Computed values

Ag on In's site in zinc-blende InAs in F-43m was studied in DFT-HSE06 (remark: this charge state isn't settled), where its d_min(Ag–As), q = 0 equals 2.54 Å, its off-centre displacement of the Ag atom at charge 0 equals 0.05 Å, its d_min(Ag–As), q = -1 equals 2.54 Å and its off-centre displacement of the Ag atom at charge -1 equals 0.03 Å.